Computed values

compound; symmetry; system; functional; remark; result
W; Im-3m; Ru on W's site; PBEsol; this method missed its lab check; "change in formation energy at a hydrostatic volume change of -1.5% -60 meV; change in formation energy at a hydrostatic volume change of +1.5% 56 meV; change in formation energy at -2% biaxial strain in the (110) plane -116 meV; change in formation energy at +2% biaxial strain in the (110) plane 69 meV; change in formation energy at -1% strain under uniaxial stress along [100] -24 meV; change in formation energy at +1% strain under uniaxial stress along [100] 11 meV"
an O vacancy with added N near the interface of amorphous SiO2 on amorphous InGaZnO4 (model 2); -; 6.6 Å into the amorphous InGaZnO4 from interface 1; HISS; "one site in one model; includes a wider rearrangement of the stack; an unsure charge correction; the same calculation in HSE06 missed its lab check"; transition level above valence band of amorphous InGaZnO4 (+4/-1) 2.19 eV
splitting of a free TeHF molecule into neutral TeH and F fragments; -; -; ωB97M-V//ωB97X-D3(BJ); not checked against measurements; bond dissociation energy at 0 K 3.35 eV
polar Pca2₁ phase of HfO2 with 6.25 cat.% Si; -; biaxially strained (-3%) (001) film, single Hf30Si2O64 SQS, coherent polarization reversal through the tetragonal structure; HSE06 on r2SCAN+rVV10 geometries; "not checked against measurements; the tetragonal structure is distorted"; switching barrier 94.0 meV per formula unit